Computed values

When La5IrGa2 [#55] is calculated with GGA-PBEsol (remark: without LO-TO splitting), the highest zone-center phonon is 141 cm⁻¹. When Cs2Rb2TeSSe4 [Cm] is calculated with MS0, the volume is 39 Å³ per atom. When Pd_Ni (9-fold site) in a sheet of TaNi2Te3 (1 out of 12) is calculated with v2-sregTM (remark: doubtful: the result may have an error that comes from the set-up or the analysis), the work function is 4.7 eV. When V6RhPd [#200] is calculated with r2SCAN+SOC, the density of states within about 0.4 eV of the Fermi level is 1.084 states/eV per atom. We ran SevenNet-l3i5 (machine-learned potential) on Pt2CoNi3Cu2Ru8 [#107] and found that its volume is 13 Å³ per atom. When LaRuRhSiP [#5] is calculated with SOGGA, the theoretical band gap is 0.0 eV. When AgFeRh4AlGa [#119] is calculated with r²SCAN, the magnetic moment is 0.6 μB per atom. We ran r²SCAN on a (010)-cut slab of Ru3Ga2Al (film thickness ~13 Å, {110}-oriented with respect to the parent cubic axes, Ge in place of the outermost Ga) and found that its work function is 4.6 eV. When the (001) facet of FeTeO3F [#14] (d_slab = 6.2 Å) is calculated with r²SCAN (remark: not the ground state), the surface energy is 1.0 J/m². When SrAu2AgZn2 [#164] is calculated with GGA-PBEsol, the volume is 20 Å³ per atom. We ran HSE on the (110) surface of Ru3Ir2NiAl2 [P4/mmm] (9.6 Å film) and found that its work function is 5.1 eV. We ran LDA on neutral Al_Ga (4-fold site) in Ca2InGa3Al4 [#115] (40-atom supercell) and found that its density of states within about 0.4 eV of the Fermi level is 0.303 states/eV per atom. When the (110) surface of TiAgAl2 [P4mm] (10.5 Å film) is calculated with r2SCAN+SOC, the work function is 4.1 eV. We ran r²SCAN on Ti_Y in AlB2-type yttrium diboride (1 out of 8) and found that its density of states within about 0.4 eV of the Fermi level is 0.296 states/eV per atom. When Sb_Ti in NiAs-type titanium monosulphide (1 out of 18) is calculated with PET-OMat-S (machine-learned potential), the substitution energy is 5.1 eV. When the (100) facet of MgLaNO [#29] (d_slab = 14.2 Å) is calculated with r2SCAN+D3(BJ)-ATM, the electron affinity is 1.7 eV. We ran r²SCAN on P substituting for Sb (site 3 of 3) in In2AsSb [Pm] (1 in 6) and found that its lattice constant a is 6.278 Å, its lattice constant b is 4.439 Å, its lattice constant c is 13.32 Å, its mean distance from the doped site to its 4 nearest neighbours is 2.589 Å and its change in volume per atom is -2.609 %. When neutral Al_As (next to 4 In) in In4AlAs4Sb [#119] (vs. pure elements, 30 atoms/cell) is calculated with r²SCAN, the formation energy is 2.6 eV. When Pd_Au in Au2Cu [#139] (1 out of 18) is calculated with GGA-PBEsol (remark: doubtful: the cells may differ in a second way, such as a distortion that only some of them made, so their differences needn't come from the stated change), the density of states within about 0.4 eV of the Fermi level is 0.259 states/eV per atom. We ran r²SCAN on ZrPd2Sb [#194] and found that its lattice constant a is 4.449 Å and its lattice constant c is 8.725 Å. We ran WC on Ba3SrAg [#221] and found that its formation energy is 0.1 eV per atom. We ran LDA on the (100) surface of SrSeO3 [P21/m] (8.4 Å film) and found that its theoretical smallest direct gap is 3.882 eV. When Si_Ga in LaRhPdGa2 [#119] (1 out of 10) is calculated with GGA-PBEsol, the density of states within about 0.4 eV of the Fermi level is 0.612 states/eV per atom. When the (10-11) facet of RuCo6 [#148] (d_slab = 12.4 Å) is calculated with r2SCAN+rVV10, the density of states within about 0.2 eV of the Fermi level is 0.777 states/eV per atom, the spin polarisation near the Fermi level is -61.28 % and the largest spin moment on one atom is 2.174 μB. When TaCoCuAl [#99] is calculated with GGA-PBEsol, the density of states within about 0.2 eV of the Fermi level is 0.610 states/eV per atom, the mean Fermi velocity is 3.645 10⁵ m/s, the shear modulus (Hill average) is 86.73 GPa, the Young's modulus (Hill average) is 225.6 GPa, the elastic constant C11 is 269.9 GPa and the elastic constant C12 is 152.9 GPa. We ran r2SCAN+rVV10 on the (11-20) facet of La2FeSnO6 [#148] (d_slab = 5.8 Å) (remark: not the ground state; doubtful: it includes the strain energy of another functional's geometry) and found that its surface energy is 1.2 J/m². When the (110) facet of tin ditelluride (SnTe2) [#205] (d_slab = 10.6 Å) is calculated with vdW-DF3-opt2, the theoretical smallest direct gap is 0.605 eV. When Mg2TeO5 [#15] is calculated with HSE, the theoretical widest gap near the Fermi level is 4.536 eV and the theoretical gap between filled and empty levels is 4.536 eV. When neutral v_Al (next to 8 Al and 4 Cu) in TaCuAl6 [#123] (32-atom supercell) is calculated with r2SCAN+SOC, the density of states within about 0.4 eV of the Fermi level is 0.459 states/eV per atom. We ran HSE on neutral As_Co (12-fold site) in CrCo5As [#123] (28-atom supercell) and found that its density of states within about 0.4 eV of the Fermi level is 0.387 states/eV per atom, its spin polarisation near the Fermi level is -7.97 %, its net spin moment of the cell is 30.73 μB and its largest spin moment on one atom is 1.656 μB. When the (100) facet of AuAg2 [#71] (d_slab = 5.7 Å) is calculated with r2SCAN+SOC (remark: doubtful: it includes the strain energy of another functional's geometry), the surface energy is 1.1 J/m². We ran LDA on Ag substituting for Mo in TaMoN [P4/nmm] (12.5% Ag) and found that its density of states within about 0.4 eV of the Fermi level is 0.393 states/eV per atom.